Calculated properties

Q: What does MACE-MPA-0 (machine-learned potential) give for Li2SOH2 (Pm, monoclinic)?
A: The atomic volume is 12.3 Å³ per atom.

Q: What does hybrid DFT (HSE06) give for SrCa4Mg (P4/mmm, tetragonal)?
A: The softest optical mode frequency at q = 0 (negative if unstable) is 59.19 cm⁻¹.

Task: estimate the r2SCAN+SOC result for YOs3B2 (P6/mmm, hexagonal).
Answer: formation energy per atom -0.37 eV atom⁻¹

Task: estimate the DFT (r2SCAN) result for LiGeNO (Pmmn, orthorhombic) (remark: doubtful).
Answer: harmonic average of the effective mass of holes over crystal directions 0.762 m_e

Q: What does DFT (r2SCAN) give for Y2SiCrO8 (I-4, tetragonal) (under an applied pressure of 2 GPa)?
A: The median optical transition energy is 4.988 eV.

Task: estimate the DFT (LDA) result for ordered CuCl0.5I0.25Br0.25 (I-4, tetragonal).
Answer: formation energy per atom -0.41 eV atom⁻¹

Task: estimate the DFT (r2SCAN) result for RbCd4Bi3 (P4/mmm, tetragonal) (remark: doubtful).
Answer: density of electronic states g(E) within roughly 0.2 eV on either side of the Fermi level 0.116 states/eV per atom

Task: estimate the DFT (r2SCAN) result for ordered Hf0.5Ti1.5CoAu (Cm, monoclinic) (under an applied pressure of 5 GPa).
Answer: a 10.75 angstrom, unit-cell parameter b 8.454 angstrom, lattice constant c 6.089 angstrom, ρ_calc 11.29 g/cc, average nearest-neighbour interatomic distance 2.460 angstrom and shortest Au–neighbor distance in the first coordination shell 2.685 angstrom

Task: estimate the hybrid DFT (HSE06) result for In3P2Sb (I4/mmm, tetragonal).
Answer: formation energy per atom 0.06 eV atom⁻¹

Task: estimate the hybrid DFT (HSE06) result for La2SiO2 (I4/mmm, tetragonal).
Answer: formation energy per atom -2.36 eV atom⁻¹

Q: What does PET-OMAD-S (machine-learned potential) give for Ag2CdGeTe4 (I-42m, tetragonal) ([100] axis strained uniaxially by -1.5%)?
A: The atomic volume is 31.3 Å³ per atom.

Task: estimate the DFT-PBEsol result for NaMoIn2F6 (I4/mmm, tetragonal).
Answer: maximum site-projected spin moment 2.417 μ_B